* YInSn [P3m1, #156], (112̄0) surface plane, 4.6-Å-thick slab: MACE-MPA-0 (machine-learned potential) surface energy per unit area 0.56 J m-2
* Zr3RhCo2Ga3 [P-62m], (10-10) surface, 18.0 Å film: PET-OMat-S (machine-learned potential) surface energy per unit area 1.89 J m-2
* Mn [Cmcm, #63], (010) surface plane, 13.7-Å-thick slab: PBEsol surface energy per unit area 3.56 J m-2
* MgRh4Ge6 [I-42m], (001) surface, 9.0 Å film: r2SCAN surface energy per unit area 1.37 J m-2
* SrLa₂Sn₂ [P4/mbm, #127], (100) surface plane, 13.5-Å-thick slab: MACE-MPA-0 (machine-learned potential) surface energy per unit area 0.84 J m-2
* BaTlSb [P6₃mc, #186], (101̄0) surface plane, 4.2-Å-thick slab: HSE06 (remark: doubtful: it includes the strain energy of another functional's geometry) surface energy per unit area 0.62 J m-2
* BaCa2Mg [P4/mmm], (110) surface, 11.1 Å film: r²SCAN+SOC surface energy per unit area 0.44 J m-2
* CuInTe₂ [Pmn2₁, #31], (100) surface plane, 11.0-Å-thick slab: HSE06 (remark: doubtful: it includes the strain energy of another functional's geometry) surface energy per unit area 0.26 J m-2
* BaIn2Te4 [P4/nbm], (101) surface, 8.1 Å film: PBEsol surface energy per unit area 0.44 J m-2
* Ta₂Mo [I4/mmm, #139], (110) surface plane, 9.1-Å-thick slab: LDA (remark: doubtful: it includes the strain energy of another functional's geometry) surface energy per unit area 3.06 J m-2
* YbCeSe₃ [Cmcm, #63], (100) surface plane, 6.0-Å-thick slab: r2SCAN surface energy per unit area 0.83 J m-2
* MgHf₂Ni₂ [P4/mbm, #127], (100) surface plane, 10.8-Å-thick slab: PBEsol surface energy per unit area 2.11 J m-2
* RhPt₂Al₃ [P4/mmm, #123], (110) surface plane, 4.1-Å-thick slab: r2SCAN surface energy per unit area 1.71 J m-2
* Sc3Au2Cu [P4/mmm], (110) surface, 4.7 Å film: PBEsol surface energy per unit area 1.29 J m-2
* Cs₂CaCd₂S₄ [C2/m, #12], (010) surface plane, 8.4-Å-thick slab: HSE06 surface energy per unit area 0.48 J m-2
* CaRhBi [Pnma], (001) surface, 15.9 Å film: r2SCAN (remark: doubtful: the cells may differ in a second way, such as a distortion that only some of them made, so their differences needn't come from the stated change) surface energy per unit area 0.98 J m-2
* FeCr₂S₄ [C2/m, #12], (001) surface plane, 5.1-Å-thick slab: CHGNet 0.3.0 (machine-learned potential) surface energy per unit area 1.22 J m-2
* Fe2Co3 [R-3m], (10-11) surface, 4.2 Å film: PBEsol (remark: not the ground state) surface energy per unit area 2.84 J m-2
* ZrPt₇Si₂ [I4/mmm, #139], (100) surface plane, 6.0-Å-thick slab: r²SCAN+rVV10 (remark: doubtful: it includes the strain energy of another functional's geometry) surface energy per unit area 2.39 J m-2
* NaCuZrTe₃ [Pnma, #62], (100) surface plane, 7.4-Å-thick slab: MACE-MPA-0+D3(BJ) (machine-learned potential) surface energy per unit area 0.38 J m-2
* InBN₂ [I4̄2d, #122], (110) surface plane, 9.5-Å-thick slab: HSE06 surface energy per unit area 1.21 J m-2
* Ag4SbSe4 [C2/m], (110) surface, 14.7 Å film: LDA (remark: doubtful: it includes the strain energy of another functional's geometry) surface energy per unit area 0.41 J m-2
* AgInBi [F4̄3m, #216], (110) surface plane, 7.2-Å-thick slab: r2SCAN surface energy per unit area 0.42 J m-2
* Ir4Ni5 [I4/mmm], (110) surface, 16.5 Å film: HSE03 (remark: doubtful: it includes the strain energy of another functional's geometry) surface energy per unit area 2.63 J m-2
* Pt2PdGe4 [R-3m], (11-20) surface, 4.0 Å film: PBEsol surface energy per unit area 1.00 J m-2
* HfPd₂Au [P4/mmm, #123], (110) surface plane, 12.1-Å-thick slab: r2SCAN surface energy per unit area 1.39 J m-2
* Ni3Au2CuSn6 [P-31m], (10-10) surface, 18.3 Å film: r²SCAN+rVV10 surface energy per unit area 1.30 J m-2
* MgHfBi [P4/nmm, #129], (100) surface plane, 4.3-Å-thick slab: r2SCAN surface energy per unit area 1.16 J m-2
* IrRhAl₄ [C2/m, #12], (010) surface plane, 7.1-Å-thick slab: MACE-MPA-0 (machine-learned potential) surface energy per unit area 1.78 J m-2
* Ba₂N [R3̄m, #166], (101̄1) surface plane, 6.7-Å-thick slab: r2SCAN surface energy per unit area 0.28 J m-2
* Fr₂MgF₄ [I4/mmm, #139], (100) surface plane, 4.2-Å-thick slab: r²SCAN+SOC (remark: doubtful: it includes the strain energy of another functional's geometry) surface energy per unit area 0.33 J m-2
* Zr2PtGe [P21/m], (010) surface, 5.9 Å film: LDA (remark: doubtful: it includes the strain energy of another functional's geometry) surface energy per unit area 2.14 J m-2